* WCo₄Al(10-10) surface (space group P-3m1, trigonal), 12.0-Å-thick slab: MACE-MPA-0 (machine-learned potential) surface energy 2.26 J/m²
* Cu₂CdSiSSe₃(010) surface (space group Cm, monoclinic), 8.0-Å-thick slab: DFT-PBEsol surface energy 0.53 J/m²
* Sc3Rh (space group Pnma), (110) surface, 7.8 Å film: r2SCAN+D3(BJ) surface energy 1.68 J/m²
* SrLaCoH₆(110) surface (space group F-43m, cubic), 10.3-Å-thick slab: PET-OMat-S (machine-learned potential) surface energy 0.58 J/m²
* Ti₃VO₈(001) surface (space group Immm, orthorhombic), 9.7-Å-thick slab: DFT (r2SCAN) surface energy 0.66 J/m²
* Ca2Ti2SnO8 (space group C2/m), (110) surface, 15.8 Å film: DFT (r2SCAN) surface energy 0.97 J/m²
* TlO₄Br(001) surface (space group Pnma, orthorhombic), 11.4-Å-thick slab: MS0 (remark: doubtful: it includes the strain energy of another functional's geometry) surface energy 0.10 J/m²
* SrLa₇(100) surface (space group Immm, orthorhombic), 5.5-Å-thick slab: DFT-PBEsol surface energy 0.84 J/m²